DFT results

ZrTaSn2S8 [C2/m] | PBEsol | DOS within ~0.4 eV of EF 0.263 states/eV per atom | shear modulus (VRH average) 22.48 GPa | VRH-averaged elastic modulus E 56.07 GPa | Poisson's ratio νH in the Hill approximation 0.247 | longitudinal acoustic velocity (polycrystalline average) 3.807 km/s | aggregate shear-wave velocity VS 2.206 km/s
copper carbodiimide [P2₁/c] | rVV10 | DOS within ~0.4 eV of EF 0.434 states/eV per atom | shear modulus (VRH average) 31.06 GPa | VRH-averaged elastic modulus E 83.42 GPa | highest Γ-point phonon frequency of the simulation cell 1909 cm^-1 | Poisson's ratio νH in the Hill approximation 0.343 | longitudinal acoustic velocity (polycrystalline average) 5.663 km/s
As1 Ga1 In1 N1 [Pmn2₁] | LAK | DOS within ~0.4 eV of EF 0.019 states/eV per atom
ordered Ti₃Mo₀.₅W₀.₅Co₂ [I4/mmm] | WC | DOS within ~0.4 eV of EF 0.948 states/eV per atom